[r2SCAN+D3(BJ)-ATM] MgSc2N (magnesium scandium nitride) (P63/mmc), (11-20) surface, 6.4-Å-thick slab: work function φ = 3.16 eV
[r2SCAN+SOC] Y-Hf-Cu compound YHfCu4 (P4/mmm), (110) surface, 9.4-Å-thick slab: work function φ = 3.82 eV
[r²SCAN] Sc2Ni6Si (scandium nickel silicide), (0001) film, thickness t ≈ 11 Å (ordered-cell indices), Fe substitution at the outermost Ni sites: work function φ = 4.53 eV
[r2SCAN+rVV10] Ti-Mn-In compound Ti2MnIn (P4/mmm), (110) surface, 4.3-Å-thick slab: work function φ = 4.48 eV
[GGA-PBEsol] Sc-Co compound ScCo (Pm-3m), (110) surface, 8.7-Å-thick slab (remark: doubtful): work function φ = 3.96 eV
[LDA] In2PbF4 (indium lead fluoride), neutral Pb-on-In antisite in a sheet, simulation box of 28 atoms (remark: doubtful): work function φ = 3.02 eV
[LDA] Sn2Se3Te (Pmn21), sheet, 1 layer (remark: doubtful): work function φ = 5.51 eV
[r2SCAN+SOC] Pd5Sn (Cmme), (110) surface, 4.5 Å film: work function φ = 5.00 eV